Calculated properties

BaYZn₂Ge₂ (P3̄m1) by DFT (r2SCAN) => Re(ε) at 633 nm 2.2, Im(ε) at 633 nm 18